At the HSE level, Ba2BiO2(AsO4) in Cmc21 shows a calculated energy gap of 4.09 eV.
At the r²SCAN level, Nb3Tc4Ga2 in I4/mmm shows a formation energy from the elements of -0.37 eV atom⁻¹.
According to Boltzmann equation in r²SCAN, with Li's mass set to 23, CuLiAs2 in Pna21 (temperature: 300, mass of: Li, mass: 23.0) has a relative coherence contribution to the lattice thermal conductivity at 300 K (BTE, r2SCAN, one element's mass changed) of 9.33 %, a relative weight of four-phonon processes in the scattering of heat-conducting phonons at 300 K after changing the mass of one atomic species (r2SCAN Boltzmann transport) of 8.2 %, a mean free path above which phonons carry half of the heat at 300 K (Boltzmann transport equation, r²SCAN, altered mass for one element) of 41.3 nm, a κ_ph,a (300 K, r2SCAN BTE, modified mass for one atomic species) of 2.08 W/m-K, a b-direction κ_ph at 300 K from the Peierls–Boltzmann equation at the r²SCAN level, with one element assigned a different atomic mass of 2.37 W/m-K and a c-axis lattice thermal conductivity at 300 K from the Boltzmann transport equation in r2SCAN with the atomic mass of one element altered of 2.36 W/m-K.
At the r²SCAN level, rock-salt CaS in Fm-3m shows a magnetic moment per atom of 0.00 μB/atom.
According to HSE, titanium dioxide in Pbcn (remark: without LO-TO splitting) has a maximum zone-center phonon frequency (no LO-TO splitting) of 833 cm⁻¹. In the lab, TiO2 (rutile, P42/mnm) shows a highest zone-centre phonon of 826 cm⁻¹ (B2g, highest Raman-active mode).
According to HSE, Bi2Sr4Te in I-42d has a calculated min. direct gap of 1.53 eV.
According to PBEsol, with the gap widened to HSE06's, molybdenum sulfide selenide in P63mc (carriers: holes) has an optical dielectric constant ε_∞ with the gap opened to match HSE06 of 12.4 and a static dielectric constant with the band gap corrected to the HSE06 value of 12.7.
According to r²SCAN, Al10Ga4ZnZr in P4/mmm has a room-temperature resistivity of 10.0 μΩ·cm.
At the r²SCAN level, the (11-21) surface of LaIr3B2 in P6/mmm shows a surface energy of 1.69 J m⁻².
According to r²SCAN, MoWCs3N5(11-20) in R3c has an electron work function of 3.12 eV.
At the HSE06+D3 level, ordered WTe0.4Se0.4S1.2 in P-6 shows a calculated energy gap of 1.05 eV.
According to DFT-LDA, Ti5Zr4As2 in Pbam has a formation energy from the elements of -0.55 eV atom⁻¹.
According to r²SCAN, Au2PtCa5 in Pbam has a crystallographic density D_x of 5.99 g/cm³, a ΔE vs. competing phases of 23 meV per atom, an energy of cohesion of 3.62 eV atom⁻¹ and a N(E_F) of 0.51 per eV per atom.
At the a thermal average over PBEsol's bands (fitted to HSE06's) level, magnesium orthotellurate in R3 (carriers: electrons) shows an electron conductivity effective mass (HSE06) of 0.466 m₀.
At the r²SCAN+rVV10 level, TaHf10CoBa12O36 in R3m shows a formation energy from the elements of -3.57 eV atom⁻¹.
According to phonons at Γ and the response to a field (r²SCAN+rVV10), Sn4Ag3KGe3Si3As12 in R3 (temperature: 300, bands: hse06, carriers: holes, doping: 19) has a zero-frequency dielectric constant ε(0) given to AMSET of 17.9 and an effective polar optical phonon energy of 12 meV.
At the r²SCAN level, Ag4HgP12 in P21/c shows a shear modulus of 31 GPa and a modulus of elasticity in tension of 80 GPa.
At the r²SCAN level, FeMn(1 1 0) in Pm-3m shows a surface energy of 2.10 J m⁻².
According to r²SCAN, with independent particles, OsRuReB6 in Ama2 (gap: HSE06) has a thickness needed to block 193 nm light to OD 3 of 44 nm, an index of refraction of the film at 193 nm of 2.20 and a k (film, λ = 193 nm) of 2.35.
According to r²SCAN, SnIn2HgP4(1 0 1) in I-42m has a surface energy of 0.68 J m⁻².
At the r²SCAN level, Hf12MgLi3N16 in Amm2 shows a magnetic moment per atom of 0.00 μB/atom.
According to r²SCAN, MoLiN2 in P63/mmc has a volume per atom of 9.5 Å3/atom.
At the r²SCAN0 level, ReRb3O5 in P21/c shows a ΔE vs. competing phases of 47 meV per atom.
According to r²SCAN, Sr3Hg3Sb4 in I-43d has a crystallographic density D_x of 7.52 g/cm³, a ΔE vs. competing phases of 26 meV per atom and an energy of cohesion of 2.39 eV atom⁻¹.